Calculated properties

Formula  Space group  Case  Method  Remark  ΔE_f [eV atom⁻¹]  experimental value
Mg3Ru2  P4132, No. 213  -  MACE-MPA-0 (machine-learned potential)  -  -0.10  -
ScGaN2  Pmmn, No. 59  -  MACE-MPA-0 (machine-learned potential)  -  -0.99  -
TaWMo2  Fm-3m, No. 225  -  PET-OMAD-S (machine-learned potential)  -  -0.12  -
ZrV2W3Si3  Amm2  -  PET-OMat-S (machine-learned potential)  -  -0.33  -
defect chalcopyrite CdGa2Se4  -  -  PBE+D3  doubtful: it includes the strain energy of another functional's geometry  -0.65  -
LaCo4Ni  Cmmm, No. 65  -  r2SCAN  doubtful: it includes the strain energy of another functional's geometry  -0.04  -
AgCuS2  P21/c, No. 14  -  PBE  -  -0.06  -
MgCd2Zn3S3Se3  P31m, No. 157  -  PBE  -  -0.76  -
FeB-type TiSi  Pnma  -  PBEsol  doubtful: it includes the strain energy of another functional's geometry  -0.85  formation enthalpy = -39.2 kcal/mol, or -0.85 eV/atom (orthorhombic)
W2S3Se  Pm, No. 6  nanosheet, number of layers: 1  vdW-DF-cx  doubtful: it includes the strain energy of another functional's geometry  -0.82  -
SnSiO4  P21, No. 4  -  PBE+D3  doubtful: it includes the strain energy of another functional's geometry  -1.94  -
LaAg2  Imma, No. 74  -  r2SCAN+SOC  doubtful: it includes the strain energy of another functional's geometry  -0.29  -